crystal; symmetry; theory; result
BaInSi2Ta; Cmmm; DFT (PBE); density of states within about 0.2 eV of the Fermi level 0.710 states/eV per atom
ordered Fe2Sb0.5As0.5; P4mm; DFT (PBE); "density of states within about 0.2 eV of the Fermi level 0.925 states/eV per atom; spin polarisation near the Fermi level -42.49 %; largest spin moment on one atom 2.457 μB"